Computed values

Task: estimate the r2SCAN+rVV10 result for Co2RhSb3 [P63/mmc] (remark: the magnetic order is undecided).
Answer: largest atomic moment 0.41 μB, magnetisation 0.00 T, size of the spin polarisation at Fermi level 0.00 % and lead of parallel spins over the best other order -2 meV per magnetic atom

Task: estimate the a test of r2SCAN+U's magnetic order (no splitting calculated) result for bunsenite (NiO).
Answer: mean altermagnetic splitting in HSE06 0.000 eV

Q: What does r2SCAN+rVV10 give for Mg₅SiP₂ [No. 15]?
A: The volume is 21.5 Å³ per atom.

Q: What does DFT (r2SCAN) give for AlYO₃ [No. 63]?
A: The bulk modulus is 213 GPa.
As measured, AlYO3 (Pnma) has a bulk modulus of 192 GPa.

Q: What does DFT (r2SCAN) give for CoNb₂C₂ [No. 139]?
A: The shear modulus is 166 GPa and the Young's modulus is 405 GPa.

Q: What does DFT (r2SCAN) give for MgBeSe₂O₈(210) [No. 81] (remark: perhaps lowered by a distortion)?
A: The surface energy is 0.67 J/m².

Q: What does DFT (r2SCAN) give for Au₄SrS₃ [No. 72]?
A: The formation energy is -0.63 eV per atom.

Q: What does DFT (r2SCAN) give for TiNa₈O₆(101) [No. 82] (remark: perhaps lowered by a distortion)?
A: The surface energy is 0.56 J/m².